Computed values

Crystal & Space group & System & Method & Remark & Result & experiment \\
\hline
Se1 Te4 Zn5 & P3m1, no. 156 & - & r2SCAN with independent particles and HSE06's gap, at long wavelengths & - & long-wavelength birefringence in the independent-particle approximation 0.035; zero-frequency IPA refractive index n(0) 2.66 & - \\
Al20 N19 Sc1 & P3m1, no. 156 & - & DFT (r2SCAN) & - & shear modulus 111 GPa; modulus of elasticity 279 GPa & - \\
As1 Cd1 Sb1 & I2$_{1}$2$_{1}$2$_{1}$, no. 24 & temperature: 600, bands: hse06, doping: 19 & Boltzmann transport with scattering in proportion to the density of states (r2SCAN's bands fitted to HSE06's, with spin-orbit coupling) & - & Seebeck coefficient at 600 K and an electron concentration of 10¹⁹ cm⁻³ (scattering rate proportional to the DOS) -154 uV/K; thermopower at 600 K for 10¹⁹ cm⁻³ hole doping with a scattering rate proportional to the density of states 184 uV/K & - \\
Ga1 Li1 Pd1 & P-3m1, no. 164 & (10-13)-oriented surface & DFT (r2SCAN) & - & γ$_{surf}$ 1.05 J m-2 & - \\
Li2 Pd1 Si1 & P4$_{2}$/mmc, no. 131 & - & DFT (r2SCAN) & - & 300 K resistivity of 8-nm-wide square nanowires from r2SCAN, corrected for spin-orbit interaction where applicable 33.5 μΩ·cm; τ$_{Drude}$ (300 K, r2SCAN, SOC-corrected where applicable) 19.4 fs; r2SCAN Ziman electron-phonon resistivity at 77 K, SOC-corrected where applicable 1.45 μΩ·cm; bare plasma frequency from the r2SCAN functional, after any correction for spin-orbit effects 4.57 eV; temperature coefficient of the phonon-limited resistivity at 300 K (r2SCAN, with any spin-orbit correction) 0.397 % per K; ρ$_{max}$/ρ$_{min}$ over directions (r2SCAN, SOC-corrected where applicable) 1.05 & - \\
Ag2 Cd1 S4 Ti1 & Pmn2$_{1}$, no. 31 & - & hybrid DFT (HSE06) & with a line 89% as strong at 394 cm⁻¹ & frequency ω of the mode with the highest IR intensity at the HSE06 level 407 1/cm & - \\
O9 Ta2 Zr2 & Cmmm, no. 65 & - & hybrid DFT (HSE06) & - & calculated lowest direct bandgap 4.46 eV; mass density 6.30 g/cm^3; energy relative to competing phases 10 meV per atom & - \\
As1 In2 P1 & P-4m2, no. 115 & wavelength: 850, thickness: 1500, diameter: 30, bias: 3, gap: HSE06, bands: hse06 & a photodiode's simulation (drift-diffusion, with HSE06's gap and carriers and r2SCAN+rVV10's spectrum) & - & photodiode 3 dB bandwidth 35.33 GHz; quantum efficiency at a wavelength of 850 nm 100 %; efficiency-bandwidth product 35.21 GHz; J$_{sat}$ 4375.4 A/cm² & - \\
As1 Be2 P3 Si2 & C2, no. 5 & - & r2SCANh & without LO-TO splitting & highest Γ-point phonon frequency 594 1/cm & - \\
B4 Li1 Mg1 & P6/mmm, no. 191 & - & DFT (r2SCAN) & - & shear modulus 96 GPa; modulus of elasticity 228 GPa & - \\
Na5Sb & Pmmn & - & DFT (r2SCAN) & - & width of the hyperbolic energy window 0.00 eV; chroma C* 3; L* 68; CIELAB a* 0.00; b* value 3; smallest principal plasma frequency ħω_p 1.16 eV & - \\
Ga1 In1 O6 Te1 & P312, no. 149 & - & hybrid DFT (HSE06) & - & calculated bandgap 3.45 eV & - \\
Cu4Se3 & R-3m & - & optB86b-vdW & - & calculated bandgap 0.00 eV & - \\
Cd2 Ge1 P4 Si1 & I-4, no. 82 & - & DFT (r2SCAN) & - & lattice thermal conductivity κ$_{a}$ at 300 K from r2SCAN BTE calculations 13.32 W/m·K; lattice thermal conductivity along the b axis at 300 K (BTE, r2SCAN) 13.32 W/m·K; c-axis lattice thermal conductivity at 300 K from the Boltzmann transport equation with r2SCAN 12.36 W/m·K; Λ$_{50}$ at 300 K (phonon BTE, r2SCAN) 501.6 nm; isotropic average of the lattice thermal conductivity tensor at 300 K without isotopic disorder (phonon Boltzmann equation, r2SCAN meta-GGA) 13.31 W/m·K; τ$_{4ph}$⁻¹/τ$_{tot}$⁻¹ for heat-carrying modes (r2SCAN-BTE, T = 300 K) 9.6 % & - \\
Ba3Y4O9 & P6322 & (10-10) surface & DFT (r2SCAN) & - & γ$_{surf}$ 1.09 J m-2 & - \\
Be1 Fe1 Mn1 Ti1 & F-43m, no. 216 & - & DFT (r2SCAN) & - & cell volume per atom 11.6 Å³ per atom & - \\
C2 Hf1 N2 Nb2 Ta1 & I4/mmm, no. 139 & - & DFT (r2SCAN) & - & mass density 11.09 g/cm^3; energy relative to competing phases 110 meV per atom; cohesive energy (E$_{coh}$) 7.55 eV/atom; density of states at the Fermi level 0.38 per eV per atom & - \\
Ag3 Ge1 S4 & I-42m, no. 121 & - & r2SCAN+rVV10 & - & mass density 4.95 g/cm^3; energy relative to competing phases 43 meV per atom; cohesive energy (E$_{coh}$) 3.44 eV/atom; density of states at the Fermi level 0.92 per eV per atom & - \\
Ag2 Cu1 Ge4 Li5 Mg4 Te16 & P1, no. 1 & - & Meep, on r2SCAN with the gap of HSE06 & - & WGP ER (λ = 248 nm) 48.7 dB; wire-grid polarizer transmittance at 248 nm 42 % & - \\
Ga4 Ge1 Se4 & I-4, no. 82 & - & r2SCANh & - & magnetic moment per atom 0.00 μ_B/atom & - \\
forsterite (Mg$_{2}$SiO$_{4}$) & - & - & Boltzmann equation in r2SCAN & - & coherence fraction κ$_{C}$/(κ$_{P}$ + κ$_{C}$) at 300 K from r2SCAN BTE calculations 5.00 %; mean relative phonon linewidth at 300 K (BTE, r2SCAN) 1.20 % & - \\
Ge1 Li1 & I4$_{1}$/amd, no. 141 & - & DFT (r2SCAN) & - & mass density 4.17 g/cm^3; energy relative to competing phases 114 meV per atom; cohesive energy (E$_{coh}$) 2.92 eV/atom; density of states at the Fermi level 0.26 per eV per atom & Ge1 Li1 (I41/a): density 3.75 g/cm³ \\
Al3 B2 Li5 Te10 & I-4, no. 82 & gap: own, wavelength: 532, thickness: 500 & r2SCAN with independent particles and B3LYP's gap, at 532 nm & - & index of refraction at λ = 532 nm (if hν is below the direct bandgap) 2.58; optical birefringence at λ = 532 nm (provided ħω is below the direct bandgap) 0.046 & - \\
tapiolite-(Mn) (MnTa$_{2}$O$_{6}$) & - & - & HSE06, on the structure from r2SCAN+U & - & high-frequency relative permittivity 4.80 & - \\